Calculated properties

1. a 6-layer stack of H-MoTe2 in AbA BcB CaC AbA BcB CaC stacking, sites lettered from the bottom, anions in capitals: r²SCAN+rVV10 (remark: not checked against measurements) share of the conduction band minimum on layer 5 from the bottom 1 %, share of the conduction band minimum on layer 6 from the bottom 0.00 %
2. SiH$_{3}$CH$_{2}$CHCH$_{2}$* → CH$_{2}$CHCH$_{2}$* + SiH$_{3}$* on Si-terminated IrSi(011) (b < a < c): rev-vdW-DF2 (remark: this method missed its lab check; a pose with a barely broken bond is lower; it probably has a faster way to split) activation barrier from the adsorbed reactant 1.28 eV